A (001) slab of Y₆Ru₅Ag (space group Immm) (d_slab = 7.2 Å) was studied in r2SCAN, where its surface energy per unit area equals 1.79 J/m2.
Within PBEsol, a (100) slab of La₄Y₄Sc (space group I4/mmm) (d_slab = 10.6 Å) is found to have a surface energy per unit area of 1.07 J/m2.